formula	symmetry	theory	result
Ag5Cr2F12	C2/m	r2SCAN+U	elastic tensor component C46 3.8 GPa
Ti9SnO20	C2/m, monoclinic	DFT (r2SCAN)	elastic tensor component C11 427 GPa; elastic tensor component C12 144 GPa; elastic tensor component C13 131 GPa; elastic tensor component C22 383 GPa; elastic tensor component C23 90.3 GPa; elastic tensor component C33 336 GPa
chromium disulfide	R3m, rhombohedral	r2SCAN+rVV10	elastic tensor component C11 157 GPa; elastic tensor component C12 25.4 GPa; elastic tensor component C13 10.5 GPa; elastic tensor component C33 40.9 GPa; elastic tensor component C44 12.6 GPa; elastic tensor component C14 3.2 GPa
Mn2FeGe5	P-4n2, tetragonal	DFT (r2SCAN)	elastic tensor component C11 189 GPa; elastic tensor component C12 56.2 GPa; elastic tensor component C13 30.0 GPa; elastic tensor component C33 160 GPa; elastic tensor component C44 74.4 GPa; elastic tensor component C66 87.2 GPa